DFT results

monoclinic Cu2Ni3Se8 (C2/m, monoclinic), gap: HSE06, wavelength: 193, period: 100, width: 30, height: 150 by Meep, on PBEsol → wire-grid extinction ratio at 193 nm 24.9 dB, wire-grid transmittance at 193 nm 28 %
4H-ZnSe (P63mc) by an optimally tuned hybrid (PBE-based) → tuned share of exact exchange at short range 35.4 %, spread of the Wannier function that it's tuned on 2.92 Å²
tetragonal MgAs2O4 (P4_2/mbc, tetragonal) by DFT-r2SCAN → net magnetic moment 0.00 μB/atom
Ca3Rh4Ga4 (I-43m) by DFT-PBEsol → density 6.24 g/cm³, energy above competing phases 36 meV/atom, states at Fermi level 0.38 per eV per atom
RbMnIO6 (P312) by r2SCAN+U (remark: the magnetic order is undecided) → largest atomic moment 2.63 μB, magnetisation 0.25 T, lead of parallel spins over the best other order 0.0 meV per magnetic atom
CaC2-III by DFT-HSE06 → calculated least direct gap 4.14 eV, density 2.19 g/cm³, energy above competing phases 95 meV/atom; vs observed: density 2.17 g/cm³ (III, X-ray density)
tetragonal BaNb5O8(100) (P4/m, tetragonal) by DFT-r2SCAN → work function 2.21 eV
T2-MgAl2C2 by DFT-r2SCAN → lattice thermal conductivity along a at 300 K by the Boltzmann equation in r2SCAN 21.95 W/(m K), lattice thermal conductivity along b at 300 K by the Boltzmann equation in r2SCAN 21.95 W/(m K), lattice thermal conductivity along c at 300 K by the Boltzmann equation in r2SCAN 14.36 W/(m K), free path beyond which half of the heat is carried at 300 K by the Boltzmann equation in r2SCAN 28.5 nm, mean lattice thermal conductivity with one isotope of each element at 300 K by the Boltzmann equation in r2SCAN 19.90 W/(m K), share of the heat-carrying phonons' scattering that is by four-phonon collisions at 300 K by the Boltzmann equation in r2SCAN 7.9 %
rhombohedral Li2Th2Zn15 (R-3m, rhombohedral) by DFT-r2SCAN → volume 16.0 Å³/atom
tetragonal ThHg6 (P4/mmm, tetragonal) by DFT-r2SCAN → density 13.26 g/cm³, energy above competing phases 12 meV/atom, cohesive energy 1.41 eV/atom, states at Fermi level 0.44 per eV per atom
tetragonal Pd7ZnP2 (I4/mmm, tetragonal) by DFT-r2SCAN → net magnetic moment 0.00 μB/atom
α-PtO2 (P6_3mc, hexagonal) by HSE06+D3 → net magnetic moment 0.00 μB/atom